Computed values

According to HSE06 on r2SCAN geometries, an O atom (neighbours Ga at 1.98 Å (which has 5 O), Zn at 2.01 Å (3 O), In at 2.23 Å (6 O), In at 2.23 Å (6 O); 3.23 Å from the defect) at an O vacancy (charge +1; the missing O was bonded to 1 Ga and 3 Zn; nearest metals Zn at 1.8 Å, Zn at 1.9 Å, Zn at 2.6 Å, Ga at 3.0 Å and In at 3.4 Å) in amorphous InGaZnO4 (a-InGaZnO4) (remark: a learned potential made the glass; this form is never the stable one in HSE06) has an integrated s spin density within the atom's PAW sphere of 0.003 electrons and a p-projected spin density integrated over the atomic PAW sphere of 0.031 electrons.
At the r2SCAN meta-GGA level, an O atom (neighbours Ga at 1.97 Å (which has 5 O), Ga at 1.97 Å (5 O), Ga at 2.03 Å (4 O), Zn at 2.14 Å (5 O); 2.9 Å from the defect) at an O vacancy (charge +1; the missing O was bonded to 2 Ga and 2 Zn; nearest metals Ga at 2.0 Å, Ga at 2.1 Å, Zn at 2.5 Å, Zn at 2.7 Å and Ga at 3.1 Å) in amorphous GaZnO_x (Ga/Zn = 5/1) (remark: a learned potential made the glass; this form is never the stable one in HSE06) shows an integrated s spin density within the atom's PAW sphere of 0.012 electrons and a p-projected spin density integrated over the atomic PAW sphere of 0.054 electrons.
According to LAK on r2SCAN geometries, an In atom (neighbours O at 2.08, 2.14, 2.16, 2.18 and 2.25 Å; nearest metal In at 3.27 Å; 4.51 Å from the defect) at an O vacancy (charge +1; the missing O was bonded to 2 In and 1 Ga; nearest metals In at 1.9 Å, In at 2.1 Å, Ga at 2.3 Å, In at 3.3 Å and In at 3.7 Å) in amorphous phase of In-Ga-Zn-O with 3:1:2 cation stoichiometry (remark: a learned potential made the glass; it may ionize in a larger cell; this form is never the stable one in HSE06) has an integrated s spin density within the atom's PAW sphere of 0.004 electrons, a p-projected spin density integrated over the atomic PAW sphere of 0.002 electrons and a local d spin magnetization in the PAW sphere of 0.001 electrons.
At the r2SCAN meta-GGA level, an O atom (neighbours Ga at 1.89 Å (which has 4 O), Ga at 1.89 Å (4 O), Ga at 1.90 Å (3 O); 2.52 Å from the defect) at an O vacancy holding one H (charge 0; as H on metal; the missing O was bonded to 3 Ga; nearest metals Ga at 1.7 Å, Ga at 1.9 Å, Ga at 2.5 Å, Ga at 3.3 Å and Ga at 3.3 Å) in amorphous Ga2O3 (a-Ga2O3) (remark: a learned potential made the glass; this form is never the stable one in HSE06) shows an integrated s spin density within the atom's PAW sphere of 0.007 electrons and a p-projected spin density integrated over the atomic PAW sphere of 0.044 electrons.
According to r2SCAN meta-GGA, an In atom (neighbours O at 2.06, 2.09, 2.17, 2.17 and 2.46 Å; nearest metal Ga at 3.11 Å; 3.68 Å from the defect) at an O vacancy holding one H (charge 0; as H on metal; the missing O was bonded to 2 In and 1 Ga; nearest metals In at 1.9 Å, In at 2.0 Å, Ga at 2.7 Å, In at 3.4 Å and In at 3.6 Å) in amorphous InGaO_x (In/Ga = 2/1) (remark: a learned potential made the glass; it may ionize in a larger cell; this form is never the stable one in HSE06) has an integrated s spin density within the atom's PAW sphere of 0.007 electrons, a p-projected spin density integrated over the atomic PAW sphere of 0.015 electrons and a local d spin magnetization in the PAW sphere of 0.009 electrons.
According to r2SCAN meta-GGA, an In atom (neighbours O at 2.07, 2.13, 2.16, 2.17 and 2.22 Å; nearest metal Ga at 2.97 Å; 5.39 Å from the defect) at an O vacancy holding one H (charge 0; as H on metal; the missing O was bonded to 2 Ga and 1 Zn; nearest metals Zn at 1.4 Å, Ga at 1.9 Å, Ga at 2.3 Å, Zn at 3.1 Å and Zn at 3.7 Å) in amorphous phase of In-Ga-Zn-O with 1:3:2 cation stoichiometry (remark: a learned potential made the glass; this form is never the stable one in HSE06) has an integrated s spin density within the atom's PAW sphere of 0.001 electrons, a p-projected spin density integrated over the atomic PAW sphere of 0.001 electrons and a local d spin magnetization in the PAW sphere of 0.001 electrons.
At the LAK on r2SCAN geometries level, a Zn atom (neighbours O at 1.91, 1.96, 1.98 and 2.01 Å; nearest metal Zn at 2.86 Å; 3.26 Å from the defect) at interstitial H (charge 0; as H on metal; nearest metals Ga at 1.8 Å, Ga at 2.5 Å, Zn at 2.7 Å, Zn at 3.1 Å and Zn at 3.3 Å) in amorphous phase of In-Ga-Zn-O with 1:3:6 cation stoichiometry (remark: a learned potential made the glass; this form is never the stable one in HSE06) shows an integrated s spin density within the atom's PAW sphere of -0.002 electrons, a p-projected spin density integrated over the atomic PAW sphere of -0.002 electrons and a local d spin magnetization in the PAW sphere of 0.007 electrons.
According to LAK on r2SCAN geometries, an H atom (neighbours Zn at 1.69 Å (which has 3 O), Zn at 1.75 Å (4 O); nearest O at 2.53 and 2.77 Å) at an O vacancy holding two H (charge +1; as two H on metals; the missing O was bonded to 1 In and 3 Zn; nearest metals Zn at 1.8 Å, Zn at 2.1 Å, In at 2.1 Å, Zn at 2.6 Å and Zn at 3.5 Å) in amorphous phase of In-Ga-Zn-O with 1:1:2 cation stoichiometry (remark: a learned potential made the glass; this form is never the stable one in HSE06) has an integrated s spin density within the atom's PAW sphere of 0.091 electrons.
According to LAK on r2SCAN geometries, a Ga atom (neighbours O at 1.87, 1.91 and 1.95 Å; nearest metal Ga at 3.17 Å; 1.51 Å from the defect) with the most spin in its sphere at an O vacancy (charge +1; the missing O was bonded to 2 Ga and 1 Zn; nearest metals Ga at 1.5 Å, Zn at 2.3 Å, Ga at 2.4 Å, Ga at 3.0 Å and Ga at 3.1 Å) in amorphous GaZnO_x (Ga/Zn = 2/1) (remark: a learned potential made the glass; this form is never the stable one in HSE06) has an integrated s spin density within the atom's PAW sphere of 0.163 electrons, a p-projected spin density integrated over the atomic PAW sphere of 0.110 electrons and a local d spin magnetization in the PAW sphere of 0.003 electrons.
According to r2SCAN meta-GGA, a Zn atom (neighbours O at 1.92, 1.96, 1.99 and 2.10 Å; nearest metal Zn at 2.79 Å; 4.49 Å from the defect) at an O vacancy (charge +1; the missing O was bonded to 1 Ga and 3 Zn; nearest metals Ga at 1.5 Å, Zn at 1.9 Å, Zn at 2.2 Å, Zn at 2.3 Å and Zn at 3.4 Å) in amorphous GaZnO_x (Ga/Zn = 1/5) (remark: a learned potential made the glass; this form is never the stable one in HSE06) has an integrated s spin density within the atom's PAW sphere of 0.002 electrons, a p-projected spin density integrated over the atomic PAW sphere of 0.003 electrons and a local d spin magnetization in the PAW sphere of 0.004 electrons.
According to LAK on r2SCAN geometries, an H atom (neighbours Zn at 1.57 Å (which has 3 O), In at 1.95 Å (4 O); nearest O at 2.34 and 2.54 Å) at an O vacancy holding one H (charge 0; as H on metal; the missing O was bonded to 2 In and 2 Zn; nearest metals In at 1.9 Å, In at 2.2 Å, Zn at 2.3 Å, Zn at 2.5 Å and In at 3.5 Å) in amorphous phase of In-Ga-Zn-O with 1:1:4 cation stoichiometry (remark: a learned potential made the glass; it may ionize in a larger cell; this form is never the stable one in HSE06) has an integrated s spin density within the atom's PAW sphere of 0.001 electrons.
At the HSE06 on r2SCAN geometries level, an H atom (neighbours Zn at 2.03 Å (which has 4 O), Zn at 2.06 Å (4 O); nearest O at 2.22 and 2.51 Å) with the most spin in its sphere at interstitial H (charge 0; as H on metal; nearest metals Zn at 2.0 Å, Zn at 2.1 Å, Ga at 2.8 Å, Zn at 2.9 Å and Ga at 3.0 Å) in amorphous In-Ga-Zn oxide (In:Ga:Zn = 2:2:1) (remark: a learned potential made the glass; this form is never the stable one in HSE06) shows an integrated s spin density within the atom's PAW sphere of 0.316 electrons.
According to HSE06 on r2SCAN geometries, an In atom (neighbours O at 2.05, 2.14, 2.20, 2.21 and 2.32 Å; nearest metal Zn at 3.02 Å; 2.32 Å from the defect) at an O vacancy (charge +1; the missing O was bonded to 1 In, 1 Ga and 1 Zn; nearest metals Ga at 2.0 Å, Zn at 2.2 Å, In at 2.3 Å, In at 2.9 Å and Zn at 3.2 Å) in amorphous phase of In-Ga-Zn-O with 2:1:3 cation stoichiometry (remark: a learned potential made the glass; this form is never the stable one in HSE06) has an integrated s spin density within the atom's PAW sphere of 0.007 electrons, a p-projected spin density integrated over the atomic PAW sphere of 0.005 electrons and a local d spin magnetization in the PAW sphere of 0.003 electrons.
According to r2SCAN meta-GGA, a Zn atom (neighbours O at 1.92, 1.96, 1.99 and 2.04 Å; nearest metal Zn at 2.62 Å; 2.15 Å from the defect) at an O vacancy (charge +1; the missing O was bonded to 1 In and 3 Zn; nearest metals In at 1.9 Å, Zn at 2.2 Å, Zn at 2.5 Å, Zn at 2.5 Å and In at 3.3 Å) in amorphous InZnO_x (In/Zn = 1/3) (remark: a learned potential made the glass; it may ionize in a larger cell; this form is never the stable one in HSE06) has an integrated s spin density within the atom's PAW sphere of 0.002 electrons, a p-projected spin density integrated over the atomic PAW sphere of 0.003 electrons and a local d spin magnetization in the PAW sphere of 0.010 electrons.
At the HSE06 on r2SCAN geometries level, an O atom (neighbours Ga at 1.94 Å (which has 5 O), Ga at 1.97 Å (4 O), Zn at 2.09 Å (3 O), In at 2.20 Å (5 O); 2.48 Å from the defect) at an O vacancy (charge +1; the missing O was bonded to 1 Ga and 3 Zn; nearest metals Zn at 1.8 Å, Zn at 1.8 Å, Zn at 2.1 Å, Ga at 2.7 Å and In at 3.5 Å) in amorphous phase of In-Ga-Zn-O with 1:2:1 cation stoichiometry (remark: a learned potential made the glass; it may ionize in a larger cell; this form is never the stable one in HSE06) shows an integrated s spin density within the atom's PAW sphere of 0.005 electrons and a p-projected spin density integrated over the atomic PAW sphere of 0.025 electrons.
According to HSE06 on r2SCAN geometries, an O atom (neighbours Ga at 1.82 Å (which has 4 O), Ga at 1.93 Å (3 O), In at 2.18 Å (5 O); 3.2 Å from the defect) at an O vacancy (charge +1; the missing O was bonded to 1 In and 3 Ga; nearest metals Ga at 1.8 Å, Ga at 2.1 Å, Ga at 2.5 Å, In at 2.5 Å and Ga at 3.2 Å) in amorphous phase of In-Ga-Zn-O with 1:4:1 cation stoichiometry (remark: a learned potential made the glass; this form is never the stable one in HSE06) has an integrated s spin density within the atom's PAW sphere of 0.007 electrons and a p-projected spin density integrated over the atomic PAW sphere of 0.061 electrons.
According to HSE06 on r2SCAN geometries, an O atom (neighbours Zn at 1.94 Å (which has 4 O), Zn at 1.95 Å (4 O), Zn at 2.01 Å (4 O), Zn at 2.03 Å (4 O); 2.41 Å from the defect) at interstitial H (charge 0; as H on metal; nearest metals Zn at 1.7 Å, Zn at 1.7 Å, Zn at 2.5 Å, Zn at 2.9 Å and Zn at 3.0 Å) in amorphous InZnO_x (In/Zn = 1/5) (remark: a learned potential made the glass; the structure isn't a minimum in HSE06; this form is never the stable one in HSE06) has an integrated s spin density within the atom's PAW sphere of 0.004 electrons and a p-projected spin density integrated over the atomic PAW sphere of 0.095 electrons.
At the LAK on r2SCAN geometries level, a Ga atom (neighbours O at 1.82, 1.88, 1.90, 1.91 and 2.34 Å; nearest metal Ga at 2.77 Å; 4.6 Å from the defect) at an O vacancy (charge +1; the missing O was bonded to 3 Ga; nearest metals Ga at 1.8 Å, Ga at 1.8 Å, Ga at 2.1 Å, Ga at 3.6 Å and Ga at 3.7 Å) in amorphous InGaO_x (In/Ga = 1/5) (remark: a learned potential made the glass; this form is never the stable one in HSE06) shows an integrated s spin density within the atom's PAW sphere of 0.005 electrons, a p-projected spin density integrated over the atomic PAW sphere of 0.003 electrons and a local d spin magnetization in the PAW sphere of 0.001 electrons.